Simulation summary

detailed balance with unit sticking on rev-vdW-DF2 gives the CH3CCH adsorbate on Mo(110) (remark: this method missed its lab check on binding energies) a log10 k_des(200 °C) in s⁻¹ of -24.8, a log10 k_des(300 °C) in s⁻¹ of -17.5 and a log10 k_des(400 °C) in s⁻¹ of -12.3.